| Compound | Symmetry | System | Functional | Remark | Result |
|---|---|---|---|---|---|
| 4H-silicon carbide | - | Ni_{i}, 4H polytype, neutral, 1e20 defects/cm³ | r2SCAN + T-matrix and Boltzmann transport | this method missed its lab check | mean phonon-defect scattering rate (2 THz) 0.55 ns⁻¹; mean phonon-defect scattering rate (3 THz) 5.0 ns⁻¹; mean phonon-defect scattering rate (4 THz) 59 ns⁻¹; mean phonon-defect scattering rate (6 THz) 120 ns⁻¹; mean phonon-defect scattering rate (8 THz) 50 ns⁻¹; mean phonon-defect scattering rate (12 THz) 51 ns⁻¹ |
| beta-gallium oxide | C2/m, monoclinic | W_{Ga}, octahedral Ga site, charge +3, no free-carrier scattering, 1e20 defects/cm³ | HSE06 (partly with r2SCAN force constants) + T-matrix and Boltzmann transport | the same calculation in r2SCAN missed its lab check on dopants that give free carriers; the defect's scattering is probably a little low; the change in the bonds probably reaches beyond the atoms calculated | mean phonon-defect scattering rate (1.5 THz) 440 ns⁻¹; mean phonon-defect scattering rate (2 THz) 180 ns⁻¹; mean phonon-defect scattering rate (3 THz) 170 ns⁻¹; mean phonon-defect scattering rate (4 THz) 140 ns⁻¹; mean phonon-defect scattering rate (6 THz) 130 ns⁻¹ |